GaAl<sub>5</sub>In<sub>2</sub>Te<sub>4</sub>S<sub>4</sub> in Cm, under biaxial strain of +3.6% in the (100) plane | rVV10 | elastic strain energy: 16.14 meV per atom | average in-plane stress (σ<sub>xx</sub> + σ<sub>yy</sub>)/2 (tensile > 0): 2.381 GPa